AM05 run on Ni4AgCuSn2 [R-3m], +0.75% uniaxial strain along [0001] finished: calculated band gap = 0.00 eV
PBE run on PbS, nanosheet finished: electron affinity = 2.84 eV
LDA+SOC run on bct Sn [No. 139] finished: bulk modulus = 58 GPa; vs experimental value: bulk modulus 56.65 GPa (body-centered tetragonal, high-pressure phase, extrapolated to zero pressure, diamond anvil XRD)
MS2 run on SrMgI4 [R-3m] (remark: doubtful: it includes the strain energy of another functional's geometry) finished: energy of formation = -1.37 eV/atom